cubic CuMoZr<sub>2</sub> (Fm-3m) by DFT-PBEsol → elastic Debye temperature 334.4 K
orthorhombic IrRu<sub>5</sub>Nb<sub>2</sub> (Amm2) by DFT-PBEsol → elastic Debye temperature 434.1 K
Ta3NbCo2 (Fmm2) by DFT-HSE06 → elastic Debye temperature 291.8 K
monoclinic MoNa<sub>2</sub>O<sub>2</sub>Te<sub>2</sub> (C2/c) by DFT-r2SCAN → elastic Debye temperature 141.4 K
LaIrH6 (R-3m) by vdW-DF3-opt1 → elastic Debye temperature 395.6 K
monoclinic CuRh<sub>3</sub>Ir (Cm) by PET-OMat-S (machine-learned potential) → elastic Debye temperature 404.5 K
AcAg2BSe4 (I222) by SevenNet-0 (machine-learned potential) → elastic Debye temperature 188.4 K
CoCuAl2 (P4/mmm) by DFT-PBEsol → elastic Debye temperature 496.9 K